{"compound": "native copper oxide, modeled as Cu2O(100) with 5.6 bridging OH groups per nm², versus amorphous SiO2 with 4.1 OH groups per nm²", "system": "initial uptake of dicarbonyl(cyclopentadienyl)(ethyl)ruthenium with no inhibitor, precursor pressure of 10 Pa", "method": "transition-state theory on rev-vdW-DF2//r2SCAN+rVV10 (no better than guessing on published processes)", "remark": "this method missed its lab check on sticking probabilities; first steps on ideal surfaces, not a film's selectivity; one patch of a glass that a learned potential made; the limits are for a further step that takes 1 s or no time; the slab has a lower form; this approach missed its lab check on selectivity; uptake on SiO2 is rough; uptake on oxidised Cu may be too high", "lower bound on log₁₀(r_Cu,ox/r_SiO2) for oxidized Cu at 350 °C": -5.8, "upper limit of log10 of the uptake rate on oxidised Cu over that on SiO2 at 350 °C": -4.6}